Calculated properties

PBEsol on HSE06 geometries gives C on Si's site next to vanadium (V, which isn't a vacancy) on Si's site in 4H-SiC (P63mc) (4H polytype, charge 0, spin 1/2, on the quasi-cubic site of Si and the quasi-cubic site of Si, about C1 symmetry, nucleus: Si with 4 C at 1.87 to 1.89 Å, 3.15 Å from the atom with the most spin) (remark: the isotropic part lacks core polarization) a ²⁹Si isotropic hyperfine coupling constant of -33.5 MHz and a ²⁹Si anisotropic HFCC A$_{aniso}$ (A∥ = A$_{iso}$ + 2A_aniso) of -2.18 MHz.

PBEsol on HSE06 geometries gives an Au substitutional next to vanadium in an interstitial position in elemental silicon (charge -1, spin 3/2, about C3v symmetry, nucleus: Si with 4 Si at 2.36 to 2.43 Å and 1 V at 2.72 Å, 2.72 Å from the atom with the most spin, mean of 3 alike) (remark: sensitive to the k-mesh; the isotropic part lacks core polarization) a ²⁹Si isotropic hyperfine coupling constant of 2.64 MHz and a ²⁹Si anisotropic HFCC A$_{aniso}$ (A∥ = A$_{iso}$ + 2A_aniso) of -2.56 MHz.